First-principles data

| crystal | case | functional | remark | result |
|---|---|---|---|---|
| amorphous InGaZnO4 (cooled at 270 K/ps) | O atom (neighbours Ga at 1.87 Å (which has 4 O), Zn at 2.01 Å (4 O), Zn at 2.08 Å (4 O), In at 2.30 Å (6 O)), defect-free, quenched sample 5, 1 eV broadening, energy scale calibrated to ZnO's measured peak | r²SCAN with a full core hole | such values missed their lab check; a learned potential made the glass | rising-edge energy at 0.25 Mb in the O K-edge absorption spectrum 532.53 eV; O K-edge XAS intensity-weighted average energy (IWAE, 528–548 eV) 538.27 eV; photon energy hν of the single maximum in the O K-edge photoabsorption cross-section 535.2 eV |
| bare cubic TaN(100), distorted | Cl atom (in Cl4MoO; bonded to Mo) of reacted MoOCl4 (split into Cl4Mo (on N and Ta) and O (on Ta)), coverage 0.65 per nm² | PBEsol ΔSCF on r²SCAN+rVV10 geometries | not checked against measurements; the thin slab distorts; the surface is metastable, as it has a lower form; the slab is probably too thin, so it may be 0.4 eV off; other products may be lower | Cl 2p3/2 binding energy shift relative to Cl bonded to Mo in gas-phase MoOCl4 (work function of the adsorbate-free surface added) -4.93 eV |